Relaxed structures from a DFT study of an As vacancy near the interface of Al2O3 on As-terminated In0.5Ga0.5As(001)

They can include metastable forms and reference structures, such as a clean host or a free molecule. Learned potentials proposed many of the starting structures, and made any amorphous part.

A periodic cell (Al58As55Ga24H4In24O81, net moment 1 μB), relaxed in r2SCAN:
246
Lattice="11.849 0 0 0 11.7451 0 -0.5169 -0.4714 31.2563" pbc="T T T"
As 0.92 0.703 0.215
As 4.131 4.679 0.207
As 7.959 2.054 0.261
As 8.112 7.715 0.253
As 10.626 4.779 0.396
H 5.237 5.698 0.437
As 0.645 6.452 0.507
As 3.452 9.31 0.628
As 9.595 9.669 0.646
In 11.787 2.709 1.566
In 5.776 8.682 1.553
Ga 2.629 11.42 1.602
In 5.711 2.889 1.689
Ga 8.514 11.711 1.75
Ga 8.987 5.89 1.848
Ga 2.604 5.666 1.904
In 11.672 8.559 1.896
As 4.088 1.251 3.005
As 10.074 1.337 3.111
As 7.374 4.371 3.11
As 4.167 7.144 3.175
As 7.239 10.128 3.204
As 1.402 4.063 3.296
As 1.378 10.083 3.303
As 10.112 7.227 3.513
Ga 8.678 2.779 4.572
In 5.634 11.608 4.637
Ga 2.831 2.666 4.668
In 5.691 5.663 4.681
Ga 2.79 8.585 4.67
In 11.567 11.565 4.667
In 11.698 5.585 4.775
Ga 8.626 8.693 4.76
As 1.407 1.234 6.117
As 7.303 1.31 6.063
As 4.151 4.143 6.149
As 4.108 10.09 6.138
As 10.017 4.155 6.16
As 1.438 7.125 6.158
As 7.262 7.166 6.151
As 10.016 10.119 6.189
In 5.743 2.711 7.633
In 11.682 2.712 7.61
Ga 2.776 5.635 7.589
Ga 8.646 5.674 7.576
In 5.689 8.629 7.64
In 11.643 8.595 7.599
Ga 2.734 11.52 7.613
Ga 8.643 11.597 7.576
As 10.047 1.251 9.043
As 10.017 7.119 9.04
As 4.115 1.243 9.076
As 1.428 4.198 9.082
As 7.297 4.231 9.081
As 4.103 7.1 9.065
As 1.385 10.055 9.087
As 7.305 10.124 9.055
Ga 8.695 2.736 10.467
In 11.599 5.635 10.507
Ga 2.729 8.537 10.531
Ga 8.657 8.615 10.489
In 11.633 11.537 10.54
Ga 2.804 2.735 10.563
In 5.67 5.664 10.582
In 5.698 11.533 10.566
As 7.339 1.307 11.944
As 1.358 1.327 11.973
As 10.032 4.135 11.979
As 1.335 7.067 11.992
As 7.273 7.167 11.978
As 4.126 9.985 11.969
As 10.064 10.009 11.97
As 4.183 4.151 12.144
Ga 8.744 -0.177 13.34
Ga 2.745 11.527 13.287
Ga 8.556 5.563 13.357
In 11.613 2.732 13.547
Ga 2.614 5.555 13.486
In 11.593 8.512 13.505
In 5.732 8.605 13.554
In 5.913 2.738 13.65
As 4.106 1.173 14.769
As 3.895 7.138 14.849
As 1.314 10.217 14.759
As 9.871 6.982 14.853
As 7.349 10.239 14.858
As 9.992 1.235 14.97
As 1.274 4.198 15.135
Ga 7.915 2.558 15.537
Ga 8.741 8.712 16.208
Ga 2.698 2.477 16.329
Ga 2.743 8.885 16.253
In 5.578 -0.243 16.42
In 11.401 5.709 16.577
In -0.21 11.494 16.568
In 5.067 5.905 16.793
As 0.669 7.953 17.465
As 6.523 7.964 17.523
H 8.45 0.468 17.612
As 4.512 3.526 17.648
As 2.025 0.549 17.723
As 7.277 1.425 17.695
As 10.535 9.425 17.855
As 4.576 9.557 17.865
As 9.945 4.486 18.36
H 0.991 7.714 18.927
Al 3.045 3.984 19.427
O 9.641 -0.158 19.701
O 1.457 4.712 19.77
Al -0.154 3.845 19.891
O 6.935 5.949 19.86
Al 6.95 7.883 19.923
Al 1.574 1.103 20.029
O 0.023 2.042 19.963
Al 8.712 5.776 20.004
Al 7.473 1.815 20.146
O 6.97 9.67 20.152
O 4.555 0.368 20.305
O 8.786 7.565 20.428
Al 10.419 1.14 20.476
O 9.126 2.391 20.542
O 2.799 2.494 20.497
O 3.871 5.198 20.538
Al 8.378 10.726 20.463
Al 5.683 10.871 20.643
O 6.083 2.819 20.711
Al 4.493 1.965 20.801
O 7.172 0.227 20.91
Al 5.518 5.795 20.886
Al 2.172 5.879 21.04
O 5.483 7.564 21.098
O 1.173 -0.063 21.259
O 2.667 7.559 21.402
O 8.781 5.019 21.648
O 0.42 6.425 21.605
O 11.197 3.868 21.659
Al 9.867 8.313 21.675
O -0.272 8.941 21.824
O 9.165 9.953 21.855
Al 9.347 3.374 22.041
Al 4.17 8.367 22.014
O 4.782 10.08 22.026
O 10.527 0.821 22.266
Al 0.691 10.454 22.345
O 6.254 5.17 22.421
Al 1.109 7.9 22.374
O 4.392 2.705 22.504
Al 6.182 3.371 22.465
O 2.036 4.835 22.529
O 7.802 2.618 22.666
Al 0.219 5.042 22.654
Al 2.757 3.309 22.895
Al 7.948 5.954 22.942
O 9.322 7.221 23.001
O 1.974 9.446 23.014
Al 9.774 10.958 23.172
Al 11.44 1.937 23.324
O 1.283 2.491 23.353
Al 4.824 11.02 23.587
O 5.915 0.798 23.73
O 10.099 3.046 23.715
O 4.127 7.758 23.719
O 11.437 10.776 23.787
O 8.502 0.08 24.006
Al 7.497 1.531 24.02
O 3.564 0.555 24.139
O 1.252 7.36 24.085
O 7.116 7.129 24.219
O 6.111 3.193 24.321
O -0.375 5.214 24.342
O 8.32 4.91 24.417
O 6.17 10.069 24.379
Al 4.67 1.968 24.469
O 9.096 9.49 24.528
Al 8.842 7.773 24.631
Al 2.609 8.616 24.557
O 3.268 3.343 24.677
Al 5.425 7.23 24.784
Al 9.971 4.351 24.929
O 3.8 10.004 24.85
O -0.023 1.426 25
Al 7.761 10.496 24.96
Al 6.692 4.652 25.128
Al 1.523 2.397 25.258
O 5.143 5.53 25.29
Al 0.829 6.162 25.325
Al -0.119 -0.265 25.378
Al 3.045 -0.275 25.683
O 7.917 1.696 25.818
Al 3.637 4.667 25.854
O 2.478 5.922 25.947
O 1.373 10.759 25.913
O 9.602 6.998 25.959
Al 5.361 9.887 25.997
O 2.48 1.317 26.31
O 4.972 1.977 26.285
O 0.988 3.679 26.287
O 5.359 8.13 26.32
O 2.267 8.462 26.318
O 10.342 0.064 26.48
O 9.875 3.494 26.471
Al 9.556 1.699 26.601
O 7.153 10.289 26.598
Al 6.582 2.342 26.796
O 6.824 4.107 26.772
O 0.316 6.751 26.92
O 4.438 11.127 26.893
Al 10.596 7.583 27.261
O 11.169 9.278 27.269
Al 1.162 9.577 27.333
O 3.547 3.877 27.475
Al 2.167 7.007 27.484
Al 3.527 2.055 27.561
Al 1.122 3.669 28.015
Al 5.231 7.641 28.05
Al 10.662 10.855 27.992
O 3.86 6.543 28.246
Al 9.714 3.723 28.329
Al 7.732 10.031 28.259
O 9.408 1.943 28.377
Al 6.776 4.866 28.364
O 6.612 6.602 28.42
O 8.447 8.472 28.359
O 0.509 11.154 28.36
O 6.931 2.042 28.459
O 1.887 2.149 28.65
O -0.475 4.121 28.711
O 1.705 5.318 28.713
O 1.796 8.469 28.657
O 9.086 11.126 28.732
Al 4.781 11.23 28.66
O 8.485 4.933 28.767
O 10.366 6.774 28.848
O 4.728 9.174 28.796
O 4.487 1.352 28.916
Al 3.642 4.913 28.998
O 6.58 11.179 29.015
Al 8.463 6.871 29.1
Al 8.032 0.814 29.222
O 5.452 4.12 29.245
O 3.009 11.055 29.21
Al 1.581 0.469 29.365
Al -0.06 5.755 29.354
Al 3.081 9.289 29.593
Al 5.693 2.373 29.729
H 9.515 9.404 30.477

A periodic cell (Al58As55Ga24H4In24O81, net moment 1 μB), relaxed in r2SCAN:
246
Lattice="11.849 0 0 0 11.7451 0 -0.5169 -0.4714 31.2563" pbc="T T T"
As 0.917 0.726 0.217
As 4.134 4.705 0.215
As 7.953 2.069 0.259
As 8.105 7.733 0.255
As 10.627 4.812 0.407
H 5.242 5.725 0.43
As 0.649 6.483 0.516
As 3.45 9.337 0.637
As 9.587 9.69 0.65
In 11.786 2.736 1.571
In 5.771 8.709 1.567
Ga 2.626 11.451 1.609
In 5.709 2.923 1.699
Ga 8.511 -0.01 1.76
Ga 2.606 5.698 1.914
Ga 8.982 5.921 1.86
In 11.668 8.592 1.904
As 4.083 1.289 3.013
As 10.07 1.37 3.12
As 7.367 4.405 3.126
As 4.163 7.177 3.189
As 7.234 10.159 3.215
As 1.398 4.096 3.302
As 1.373 10.12 3.311
As 10.104 7.262 3.52
Ga 8.672 2.812 4.586
In 5.632 11.651 4.643
Ga 2.827 2.706 4.683
In 5.686 5.704 4.706
Ga 2.785 8.625 4.681
In 11.566 11.602 4.684
In 11.689 5.619 4.778
Ga 8.622 8.728 4.775
As 1.402 1.279 6.132
As 7.301 1.344 6.08
As 4.101 10.142 6.142
As 4.136 4.189 6.174
As 9.998 4.206 6.169
As 1.418 7.169 6.157
As 7.251 7.216 6.177
As 10.01 10.155 6.202
Ga 8.643 -0.114 7.601
In 5.746 2.76 7.647
In 11.659 2.758 7.608
Ga 2.744 5.689 7.601
Ga 8.63 5.72 7.606
In 11.635 8.633 7.618
Ga 2.738 11.572 7.63
In 5.689 8.707 7.659
As 4.067 7.187 9.045
As 4.119 1.294 9.092
As 10.051 1.286 9.056
As 1.374 4.258 9.084
As 7.298 4.266 9.111
As 10 7.178 9.07
As 1.374 10.11 9.093
As 7.294 10.192 9.106
Ga 8.705 2.748 10.499
Ga 2.77 2.794 10.533
In 5.615 5.733 10.533
Ga 2.718 8.616 10.549
Ga 8.65 8.677 10.537
In 5.723 -0.101 10.637
In 11.553 5.677 10.552
In 11.638 11.581 10.568
As 1.375 1.373 11.979
As 10.011 4.147 12.034
As 1.306 7.138 11.991
As 7.241 7.188 11.959
As 4.144 10.057 11.981
As 10.025 10.125 12.026
As 7.335 1.433 12.056
As 4.123 4.213 12.063
Ga 2.851 -0.08 13.319
Ga 8.31 5.413 13.347
Ga 2.617 5.614 13.432
Ga 8.731 -0.044 13.455
In 11.532 8.55 13.498
In 5.75 8.655 13.54
In -0.204 2.75 13.579
In 6.181 3.312 13.594
As 4.314 1.435 14.666
As 1.386 10.231 14.719
As 9.747 6.921 14.795
As 3.935 7.15 14.818
As 7.379 10.257 14.878
As 10.104 1.282 15.106
As 1.342 4.229 15.11
Ga 8.752 8.694 16.206
Ga 2.796 8.89 16.213
In 5.576 -0.161 16.318
Ga 2.809 2.511 16.299
Ga 8.695 2.948 16.448
In 11.428 5.744 16.433
In -0.09 11.471 16.546
In 5.117 5.915 16.752
As 0.698 7.94 17.41
As 6.531 7.997 17.508
H 8.394 0.306 17.723
As 2.129 0.571 17.698
As 4.579 3.558 17.669
As 7.29 1.346 17.776
As 10.587 9.419 17.816
As 4.604 9.634 17.814
As 10.015 4.514 18.308
H 0.998 7.618 18.862
Al 3.063 3.965 19.416
O 9.671 -0.219 19.734
O 1.464 4.683 19.757
O 6.922 5.921 19.83
O 0.041 1.992 19.943
Al -0.118 3.783 19.881
Al 6.946 7.865 19.9
Al 1.61 1.066 20.007
Al 8.683 5.735 19.986
Al 7.484 1.758 20.192
O 6.98 9.644 20.162
O 4.574 0.347 20.334
O 8.799 7.518 20.403
Al 10.444 1.089 20.489
O 9.153 2.351 20.538
O 2.813 2.476 20.493
O 3.87 5.176 20.546
Al 8.389 10.69 20.489
O 6.099 2.79 20.727
Al 5.699 10.846 20.664
Al 4.505 1.948 20.81
Al 5.516 5.771 20.877
O 7.193 0.182 20.981
Al 2.176 5.855 21.034
O 5.489 7.54 21.087
O 1.187 -0.096 21.237
O 2.675 7.534 21.4
O 11.204 3.855 21.626
O 8.784 4.985 21.622
O 0.423 6.406 21.594
Al 9.882 8.27 21.657
O -0.263 8.917 21.817
O 9.17 9.898 21.869
Al 9.363 3.344 22.029
Al 4.178 8.34 22.013
O 4.79 10.05 22.034
O 10.549 0.783 22.276
Al 0.698 10.433 22.337
O 6.268 5.151 22.408
Al 1.119 7.879 22.37
O 4.397 2.689 22.51
Al 6.194 3.351 22.469
O 2.033 4.81 22.521
Al 0.22 5.02 22.641
O 7.817 2.592 22.663
Al 2.76 3.288 22.894
Al 7.955 5.924 22.93
O 9.328 7.187 22.99
O 1.98 9.426 23.011
Al 9.777 10.893 23.196
Al 11.449 1.898 23.335
O 1.287 2.466 23.354
Al 4.829 10.999 23.591
O 5.922 0.778 23.737
O 10.121 3.029 23.698
O 4.135 7.737 23.719
O 11.45 10.743 23.794
O 8.515 0.049 24.01
Al 7.51 1.501 24.016
O 3.571 0.537 24.14
O 1.26 7.337 24.078
O 7.123 7.101 24.216
O 6.12 3.18 24.318
O -0.37 5.196 24.33
O 8.332 4.884 24.403
O 6.176 10.046 24.384
Al 4.676 1.952 24.469
O 9.101 9.463 24.528
Al 8.848 7.744 24.622
Al 2.614 8.597 24.556
O 3.271 3.328 24.677
Al 5.432 7.212 24.786
Al 9.982 4.328 24.92
O 3.805 9.986 24.853
O -0.015 1.402 25.01
Al 7.765 10.472 24.968
Al 6.704 4.638 25.125
Al 1.528 2.381 25.261
O 5.151 5.512 25.288
Al 0.837 6.14 25.318
Al -0.112 -0.29 25.385
Al 3.052 -0.29 25.686
O 7.925 1.679 25.813
Al 3.644 4.651 25.854
O 2.485 5.905 25.945
O 1.382 10.744 25.922
O 9.605 6.978 25.955
Al 5.365 9.869 26.001
O 2.488 1.302 26.311
O 4.976 1.969 26.285
O 0.988 3.667 26.283
O 5.366 8.112 26.321
O 2.269 8.444 26.316
O 10.344 0.042 26.481
O 9.882 3.474 26.463
Al 9.561 1.678 26.602
O 7.157 10.273 26.604
Al 6.59 2.329 26.789
O 6.837 4.094 26.769
O 0.32 6.734 26.908
O 4.446 11.115 26.893
Al 10.602 7.563 27.255
O 11.173 9.26 27.266
Al 1.167 9.56 27.337
O 3.548 3.866 27.476
Al 2.167 6.989 27.484
Al 3.53 2.044 27.563
Al 1.123 3.66 28.014
Al 10.662 10.835 27.996
Al 5.233 7.627 28.053
O 3.863 6.528 28.245
Al 9.718 3.711 28.321
Al 7.733 10.019 28.267
O 9.412 1.932 28.376
Al 6.781 4.852 28.363
O 6.616 6.589 28.423
O 8.449 8.461 28.361
O 0.507 11.137 28.366
O 6.934 2.027 28.452
O 1.888 2.139 28.646
O -0.474 4.107 28.714
O 1.703 5.308 28.712
O 1.801 8.453 28.658
O 9.087 11.116 28.735
Al 4.783 11.219 28.662
O 8.489 4.919 28.767
O 10.369 6.76 28.844
O 4.728 9.16 28.796
O 4.49 1.341 28.917
Al 3.645 4.901 29
O 6.581 11.167 29.021
Al 8.466 6.861 29.105
Al 8.034 0.805 29.226
O 5.455 4.106 29.241
O 3.008 11.045 29.202
Al 1.58 0.461 29.364
Al -0.064 5.739 29.369
Al 3.081 9.28 29.594
Al 5.7 2.36 29.726
H 9.509 9.425 30.482

A periodic cell (Al58As55Ga24H4In24O81, net moment 1 μB), relaxed in r2SCAN:
246
Lattice="11.849 0 0 0 11.7451 0 -0.5169 -0.4714 31.2563" pbc="T T T"
As 0.924 0.75 0.218
As 7.93 2.075 0.241
As 4.129 4.719 0.208
As 8.107 7.749 0.257
As 10.642 4.851 0.406
H 5.236 5.745 0.398
As 0.665 6.516 0.497
As 3.459 9.367 0.637
As 9.588 9.71 0.644
In 11.796 2.768 1.562
In 5.782 8.732 1.56
Ga 2.639 11.484 1.605
In 5.71 2.959 1.694
Ga 8.512 0.017 1.752
Ga 2.615 5.727 1.907
Ga 8.996 5.957 1.864
In 11.681 8.625 1.891
As 4.091 1.322 3.022
As 10.074 1.403 3.112
As 7.376 4.44 3.122
As 4.173 7.207 3.188
As 7.239 10.189 3.215
As 1.405 4.129 3.302
As 1.383 10.153 3.309
As 10.122 7.303 3.524
In 5.642 -0.064 4.648
Ga 8.678 2.851 4.577
Ga 2.831 2.742 4.688
In 5.705 5.746 4.707
Ga 2.799 8.66 4.679
In 11.577 11.642 4.678
In 11.706 5.658 4.781
Ga 8.638 8.774 4.777
As 1.403 1.318 6.148
As 7.31 1.386 6.079
As 4.156 4.224 6.17
As 10.004 4.249 6.166
As 1.441 7.205 6.166
As 7.261 7.271 6.187
As 4.111 10.173 6.154
As 10.021 10.208 6.213
Ga 8.652 -0.053 7.609
In 11.642 2.795 7.62
Ga 2.782 5.727 7.6
Ga 8.648 5.774 7.601
In 11.658 8.684 7.612
Ga 2.75 11.608 7.638
In 5.746 2.785 7.652
In 5.701 8.754 7.688
As 4.133 1.321 9.117
As 10.026 1.352 9.102
As 1.405 4.28 9.064
As 7.308 4.309 9.099
As 4.109 7.199 9.078
As 10.017 7.235 9.069
As 1.39 10.15 9.105
As 7.286 10.287 9.127
Ga 2.772 2.815 10.544
Ga 8.645 2.816 10.548
In 11.629 5.74 10.502
Ga 2.751 8.649 10.546
Ga 8.678 8.783 10.503
In 11.637 -0.118 10.566
In 5.636 5.699 10.574
In 5.75 -0.002 10.726
As 7.243 7.288 11.921
As 1.376 1.393 11.998
As 10.108 4.172 12.015
As 1.323 7.202 11.995
As 4.174 10.072 11.992
As 10.026 10.195 12.041
As 4.111 4.208 12.096
As 7.285 1.599 12.212
Ga 8.916 5.98 13.045
Ga 2.809 -0.125 13.318
Ga 2.634 5.665 13.428
Ga 8.721 0.027 13.484
In 11.619 8.684 13.502
In 5.727 8.662 13.615
In -0.154 2.765 13.657
In 5.861 3.251 13.95
As 4.202 1.283 14.761
As 1.427 10.242 14.805
As 3.985 7.075 14.878
As 9.938 7.096 14.888
As 7.399 10.277 14.886
As 10.103 1.311 15.141
As 1.414 4.231 15.154
Ga 2.83 8.803 16.245
In 5.547 5.432 16.273
Ga 8.707 8.74 16.302
In 5.582 -0.244 16.384
Ga 2.798 2.428 16.417
Ga 8.636 2.995 16.442
In 11.516 5.712 16.496
In -0.116 11.472 16.615
As 6.578 7.789 17.42
As 0.722 7.932 17.463
H 8.43 0.318 17.676
As 2.101 0.513 17.794
As 7.292 1.319 17.761
As 4.565 3.425 17.774
As 4.674 9.463 17.802
As 10.596 9.409 17.886
As 9.995 4.502 18.293
H 1.05 7.651 18.915
Al 3.023 3.951 19.436
O 9.635 -0.244 19.72
O 1.426 4.665 19.754
O 6.901 5.882 19.826
Al -0.153 3.76 19.879
Al 6.926 7.824 19.854
O 0.009 1.968 19.962
Al 8.66 5.709 19.982
Al 1.574 1.052 20.079
O 6.954 9.61 20.108
Al 7.478 1.722 20.178
O 4.558 0.339 20.294
O 8.778 7.49 20.39
Al 10.414 1.054 20.488
O 9.139 2.327 20.524
Al 8.359 10.651 20.473
O 2.755 2.485 20.637
O 3.839 5.159 20.554
Al 5.67 10.821 20.631
Al 4.514 1.957 20.734
O 6.118 2.778 20.703
Al 5.493 5.744 20.867
O 7.165 0.144 20.964
Al 2.148 5.839 21.04
O 5.468 7.515 21.058
O 1.15 -0.117 21.288
O 2.647 7.519 21.401
O 11.166 3.846 21.612
O 8.759 4.955 21.612
O 0.401 6.384 21.596
Al 9.853 8.242 21.65
O -0.295 8.889 21.834
O 9.136 9.868 21.86
Al 9.343 3.316 22.019
Al 4.163 8.312 21.995
O 4.765 10.029 22.007
O 10.507 0.739 22.271
O 6.248 5.125 22.401
Al 1.092 7.851 22.381
Al 0.66 10.399 22.367
O 4.424 2.646 22.483
Al 6.188 3.322 22.452
O 2.005 4.76 22.499
Al 0.203 4.987 22.633
O 7.804 2.552 22.651
Al 2.727 3.19 22.735
Al 7.933 5.896 22.918
O 9.299 7.16 22.981
O 1.943 9.396 23.029
Al 9.742 10.859 23.195
Al 11.422 1.848 23.327
O 1.254 2.416 23.303
Al 4.808 10.971 23.573
O 5.902 0.739 23.744
O 10.103 2.991 23.684
O 4.119 7.715 23.704
O 11.413 10.723 23.811
O 8.485 0.021 24.009
Al 7.484 1.476 24.013
O 3.544 0.507 24.109
O 1.247 7.29 24.081
O 7.101 7.063 24.216
O 6.118 3.146 24.308
O -0.396 5.166 24.317
Al 4.646 1.934 24.427
O 8.319 4.854 24.386
O 6.147 10.001 24.366
O 9.068 9.434 24.517
O 3.236 3.29 24.609
Al 8.822 7.714 24.615
Al 2.595 8.561 24.553
Al 5.408 7.182 24.775
O 3.779 9.961 24.842
Al 9.964 4.291 24.899
O -0.025 1.391 25.006
Al 7.73 10.442 24.955
Al 6.686 4.618 25.104
Al 1.533 2.38 25.204
O 5.126 5.477 25.26
Al 0.83 6.076 25.316
Al -0.128 -0.297 25.39
Al 3.028 -0.306 25.663
O 7.906 1.657 25.808
Al 3.615 4.607 25.799
O 2.489 5.891 25.935
O 1.362 10.731 25.928
O 9.581 6.96 25.953
Al 5.332 9.842 25.985
O 0.988 3.676 26.234
O 2.466 1.292 26.277
O 4.949 1.957 26.256
O 5.339 8.083 26.311
O 2.248 8.428 26.313
O 9.867 3.45 26.449
O 10.325 0.027 26.479
Al 9.537 1.657 26.596
O 7.122 10.251 26.592
Al 6.562 2.317 26.762
O 6.822 4.082 26.752
O 0.31 6.697 26.901
O 4.422 11.1 26.874
Al 10.599 7.535 27.237
O 11.155 9.236 27.26
Al 1.149 9.544 27.334
O 3.525 3.847 27.443
Al 3.509 2.026 27.528
Al 2.159 6.972 27.469
Al 1.107 3.647 27.973
Al 5.217 7.609 28.045
Al 10.634 10.809 27.987
O 3.845 6.516 28.245
Al 9.698 3.698 28.299
Al 6.762 4.834 28.347
Al 7.699 10.01 28.257
O 9.387 1.921 28.369
O 6.906 2.014 28.428
O 6.599 6.57 28.423
O 8.411 8.455 28.371
O 0.474 11.116 28.371
O 1.859 2.123 28.611
Al 4.757 11.208 28.641
O 11.359 4.093 28.685
O 1.691 5.281 28.698
O 1.783 8.434 28.655
O 9.058 11.105 28.721
O 8.47 4.901 28.761
O 10.349 6.746 28.829
O 4.71 9.147 28.782
O 4.459 1.328 28.895
Al 3.624 4.88 28.97
O 6.553 11.163 29.01
Al 8.447 6.849 29.092
Al 8.008 0.798 29.207
O 5.428 4.088 29.219
O 2.981 11.03 29.179
Al 1.558 0.452 29.343
Al -0.078 5.723 29.348
Al 3.064 9.267 29.582
Al 5.673 2.344 29.699
H 9.499 9.444 30.473

A periodic cell (Al58As55Ga24H4In24O81, net moment 1 μB), relaxed in r2SCAN:
246
Lattice="11.849 0 0 0 11.7451 0 -0.5169 -0.4714 31.2563" pbc="T T T"
As 0.924 0.706 0.224
As 4.133 4.683 0.214
As 7.957 2.052 0.262
As 8.113 7.715 0.261
As 10.631 4.79 0.405
H 5.241 5.702 0.434
As 0.652 6.461 0.511
As 3.458 9.315 0.637
As 9.597 9.672 0.649
In 11.793 2.717 1.569
In 5.782 8.689 1.558
Ga 2.637 11.429 1.608
In 5.714 2.899 1.693
Ga 8.518 11.717 1.753
Ga 2.61 5.676 1.91
Ga 8.994 5.901 1.86
In 11.679 8.57 1.898
As 4.095 1.261 3.015
As 10.079 1.346 3.116
As 7.377 4.38 3.116
As 4.174 7.154 3.182
As 7.245 10.137 3.211
As 1.407 4.072 3.301
As 1.385 10.094 3.309
As 10.12 7.241 3.521
Ga 8.681 2.789 4.575
In 5.643 11.618 4.644
Ga 2.835 2.678 4.677
In 5.699 5.676 4.691
Ga 2.799 8.598 4.676
In 11.578 11.579 4.673
In 11.706 5.598 4.779
Ga 8.636 8.708 4.768
As 1.413 1.247 6.13
As 7.312 1.321 6.072
As 4.116 10.104 6.147
As 4.156 4.157 6.159
As 10.017 4.173 6.161
As 1.446 7.139 6.161
As 7.268 7.185 6.16
As 10.026 10.135 6.198
In 5.743 2.715 7.64
In 11.671 2.723 7.61
Ga 2.783 5.654 7.595
Ga 8.652 5.693 7.58
In 11.66 8.615 7.603
Ga 2.749 11.537 7.627
Ga 8.658 11.616 7.588
In 5.698 8.648 7.654
As 10.028 7.141 9.044
As 4.126 1.253 9.098
As 10.049 1.271 9.065
As 1.429 4.202 9.071
As 7.301 4.243 9.081
As 4.113 7.114 9.074
As 1.396 10.074 9.097
As 7.302 10.162 9.068
Ga 8.652 2.729 10.485
In 11.631 5.653 10.493
Ga 2.745 8.558 10.539
Ga 8.686 8.676 10.468
In 5.728 -0.161 10.623
Ga 2.806 2.754 10.572
In 5.639 5.623 10.582
In 11.648 11.557 10.554
As 7.24 7.22 11.922
As 1.372 1.339 11.988
As 7.32 1.375 12.037
As 10.08 4.098 11.979
As 1.345 7.09 11.995
As 4.152 9.995 11.978
As 10.06 10.057 11.99
As 4.184 4.119 12.159
Ga 8.9 5.893 13.05
Ga 2.785 -0.196 13.302
Ga 8.761 -0.108 13.387
Ga 2.639 5.558 13.459
In -0.22 8.57 13.495
In -0.206 2.687 13.63
In 5.743 8.634 13.601
In 6.002 2.907 13.829
As 4.16 1.208 14.755
As 1.356 10.226 14.777
As 9.916 7.022 14.889
As 3.926 7.114 14.851
As 7.369 10.269 14.872
As 9.973 1.276 15.052
As 1.325 4.2 15.138
Ga 8.192 3.062 15.875
Ga 8.724 8.742 16.235
Ga 2.736 2.448 16.338
Ga 2.775 8.865 16.257
In 5.598 -0.206 16.434
In -0.203 -0.237 16.55
In 11.45 5.672 16.578
In 5.122 5.851 16.773
As 0.689 7.935 17.451
As 6.536 7.949 17.522
H 8.461 0.489 17.601
As 2.038 0.531 17.731
As 7.292 1.45 17.687
As 4.525 3.5 17.679
As 10.561 9.419 17.847
As 4.598 9.559 17.854
As 9.949 4.477 18.348
H 1.007 7.692 18.914
Al 3.038 3.968 19.436
O 9.644 -0.192 19.709
O 1.449 4.695 19.773
Al -0.157 3.819 19.894
O 6.929 5.93 19.861
Al 6.946 7.866 19.925
Al 1.573 1.084 20.035
O 0.016 2.018 19.962
Al 8.705 5.757 20.005
Al 7.463 1.788 20.125
O 6.964 9.651 20.157
O 4.546 0.352 20.315
O 8.784 7.544 20.428
Al 10.412 1.116 20.477
O 9.12 2.368 20.541
O 2.79 2.482 20.518
O 3.863 5.182 20.547
Al 8.37 10.708 20.471
Al 5.677 10.855 20.645
O 6.083 2.8 20.718
Al 4.492 1.951 20.803
O 7.167 0.208 20.919
Al 5.512 5.775 20.89
Al 2.166 5.863 21.046
O 5.478 7.545 21.099
O 1.169 -0.08 21.266
O 2.661 7.543 21.407
O 8.778 4.998 21.646
O 0.414 6.409 21.61
O 11.193 3.849 21.657
Al 9.862 8.294 21.677
O -0.277 8.924 21.828
O 9.156 9.931 21.862
Al 9.341 3.35 22.039
Al 4.166 8.349 22.015
O 4.777 10.061 22.029
O 10.521 0.8 22.269
O 6.253 5.152 22.424
Al 1.104 7.883 22.38
Al 0.685 10.437 22.35
O 4.391 2.686 22.509
Al 6.182 3.351 22.468
O 2.028 4.816 22.532
O 7.801 2.602 22.676
Al 0.213 5.023 22.655
Al 2.751 3.285 22.885
Al 7.944 5.933 22.942
O 9.318 7.201 23.003
O 1.966 9.43 23.021
Al 9.767 10.936 23.177
Al 11.435 1.916 23.325
O 1.277 2.47 23.354
Al 4.819 11.003 23.589
O 5.91 0.779 23.737
O 10.098 3.028 23.714
O 4.123 7.742 23.722
O 11.431 10.759 23.792
O 8.498 0.06 24.012
Al 7.494 1.511 24.024
O 3.559 0.538 24.141
O 1.248 7.341 24.09
O 7.112 7.11 24.223
O 6.106 3.177 24.325
O -0.381 5.197 24.343
O 8.318 4.893 24.418
O 6.164 10.049 24.383
Al 4.663 1.953 24.468
O 9.091 9.47 24.533
Al 8.837 7.754 24.633
Al 2.604 8.599 24.56
O 3.261 3.327 24.675
Al 5.421 7.215 24.787
Al 9.967 4.331 24.927
O 3.794 9.988 24.855
O -0.029 1.41 25.004
Al 7.755 10.476 24.964
Al 6.688 4.637 25.128
Al 1.518 2.383 25.257
O 5.138 5.514 25.291
Al 0.826 6.141 25.328
Al -0.124 -0.281 25.382
Al 3.039 -0.289 25.685
O 7.913 1.681 25.821
Al 3.632 4.649 25.851
O 1.367 10.745 25.921
O 2.475 5.907 25.951
O 9.596 6.984 25.965
Al 5.354 9.871 26
O 2.475 1.303 26.311
O 4.965 1.963 26.287
O 0.983 3.667 26.286
O 5.355 8.114 26.324
O 2.262 8.448 26.322
O 10.338 0.048 26.485
O 9.871 3.478 26.471
Al 9.552 1.682 26.602
O 7.147 10.274 26.602
Al 6.577 2.329 26.793
O 6.822 4.094 26.773
O 0.313 6.734 26.923
O 4.433 11.113 26.896
Al 10.594 7.566 27.263
O 11.165 9.261 27.274
Al 1.158 9.563 27.339
O 3.543 3.863 27.476
Al 2.163 6.993 27.486
Al 3.522 2.041 27.561
Al 1.116 3.655 28.016
Al 10.655 10.839 27.996
Al 5.227 7.627 28.053
Al 9.709 3.71 28.324
O 3.855 6.529 28.251
Al 7.724 10.019 28.264
O 9.404 1.93 28.379
Al 6.772 4.851 28.366
O 6.608 6.588 28.427
O 8.438 8.461 28.369
O 0.501 11.139 28.369
O 6.925 2.029 28.458
O 1.881 2.136 28.651
O 11.368 4.107 28.714
O 1.701 5.3 28.718
O 1.793 8.455 28.663
O 9.08 11.114 28.736
Al 4.776 11.218 28.662
O 8.48 4.918 28.772
O 4.724 9.16 28.799
O 4.481 1.339 28.918
O 10.361 6.761 28.851
Al 3.636 4.899 28.998
O 6.574 11.168 29.02
Al 8.457 6.858 29.105
Al 8.027 0.804 29.222
O 5.447 4.105 29.246
O 3.003 11.042 29.21
Al 1.577 0.457 29.367
Al -0.066 5.74 29.359
Al 3.078 9.276 29.596
Al 5.689 2.359 29.727
H 9.512 9.406 30.479
